First-principles data

1. tetragonal TiTaNbRu3 intermetallic (P4mm, #99), (110)-oriented surface, 4.3 Å thick film: PBEsol surface energy 2.5 J/m2
2. tetragonal Pb2BaF5I (P4/nmm, #129), Pb-site Bi (Bi_Pb) (4-fold site), 1 of 8 replaced: HSE06 calculated widest gap near the Fermi level 2.579 eV, calculated gap between filled and empty levels 0.745 eV, net spin moment of the cell 1 μB, largest spin moment on one atom 0.224 μB